{"formula": "zircon-type HfSiO4", "case": "oxygen-site vacancy paired with an oxygen-site vacancy, charge -1, spin 1/2, about C1 symmetry", "xc": "PBEsol on HSE06 geometries", "remark": "this charge is never the stable one", "total hafnium spin population [electrons]": 0.51, "total oxygen spin population [electrons]": 0.28, "total silicon spin population [electrons]": 0.20}
{"formula": "a-InGaZnO (In:Ga:Zn = 2:1:2)", "case": "H atom (neighbours Zn at 1.68 Å (which has 4 O), Ga at 1.99 Å (4 O); nearest O at 2.15 and 2.41 Å) with the most spin in its sphere at interstitial H (charge 0; as H on metal; nearest metals Zn at 1.7 Å, Ga at 2.0 Å, In at 2.9 Å, In at 3.0 Å and Ga at 3.2 Å)", "xc": "r2SCAN", "remark": "a learned potential made the glass; the structure isn't a minimum in HSE06; this form is never the stable one in HSE06", "A_iso(¹H) [MHz]": 770, "principal value of A(¹H) with the smallest magnitude [MHz]": 768, "intermediate-magnitude principal value of the ¹H hyperfine tensor [MHz]": 771, "largest-magnitude principal value of the ¹H hyperfine tensor [MHz]": 773}
{"formula": "H-transfer step from adsorbed NH2NH to the Mo(321) surface, NH2NH* → NHNH* + H*", "xc": "r2SCAN+rVV10//rev-vdW-DF2", "remark": "not checked against measurements", "reaction energy with each species adsorbed separately [eV]": -0.84}
{"formula": "the gas-phase addition MoOCl3 + H2O → Mo(OH)2Cl3", "xc": "ωB97X-D3(BJ)", "d(H–O) of the broken bond in the product [Å]": 3.75, "Mayer bond order of the broken H-O bond in the product": 0.00, "interatomic distance R(Mo-O) of the newly created bond in the product [Å]": 1.83, "Mayer bond order (MBO) of the newly formed Mo–O bond in the product": 1.15, "interatomic distance R(H-O) of the newly created bond in the product [Å]": 0.97, "Mayer bond order (MBO) of the newly formed H–O bond in the product": 0.92}